Simulation summary

Compound & Symmetry & Case & Theory & Remark & Result \\
\hline
TiSnPtS$_6$ & P3m1 & - & LDA & doubtful: the gap is so narrow that the bands may be inverted & directionally averaged hole effective mass (harmonic mean) 1.443 m0 \\
neon (Ne) & Fm-3m & at 4.5 GPa & HSE06+D3 & doubtful & directionally averaged hole effective mass (harmonic mean) 3.795 m0 \\
As$_2$S$_7$ & P-1 & - & r2SCAN+D3(BJ) & - & directionally averaged hole effective mass (harmonic mean) 1.193 m0 \\
InGa$_2$Al$_3$As$_6$ & P3m1 & uniaxially strained by +0.8% along [11-20] & AK13 & - & directionally averaged hole effective mass (harmonic mean) 0.377 m0 \\
Be$_3$Cd$_3$SeTe$_5$ & P3m1 & lattice fixed to that of Be$_3$Zn$_3$SeTe$_5$ & SCAN+rVV10 & - & directionally averaged hole effective mass (harmonic mean) 0.389 m0 \\
BaZrHf$_2$O$_7$ & C2 & - & r2SCAN & - & directionally averaged hole effective mass (harmonic mean) 2.102 m0 \\
HgAlInS$_2$Te$_2$ & C2 & - & GLLB-SC & - & directionally averaged hole effective mass (harmonic mean) 0.364 m0 \\
ordered Tl$_2$Cd$_{0.5}$Hg$_{0.5}$SiS$_4$ & P-42m & - & PBEsol & - & directionally averaged hole effective mass (harmonic mean) 0.743 m0; median energy of optical transitions 4.554 eV \\
cubic lead hafnium oxide & - & - & PBEsol & doubtful & directionally averaged hole effective mass (harmonic mean) 0.465 m0 \\
ordered Rb$_{0.75}$K$_{0.25}$InSbH & R3m & - & PBEsol & doubtful & directionally averaged hole effective mass (harmonic mean) 0.132 m0 \\
AgAlSTe & P1 & P1-type order, 58% pairs of dissimilar atoms & PBEsol+D3(BJ) & doubtful & directionally averaged hole effective mass (harmonic mean) 0.493 m0 \\
TaNb2VO10 & Cm & at 6 GPa & r2SCAN & - & directionally averaged hole effective mass (harmonic mean) 1.781 m0 \\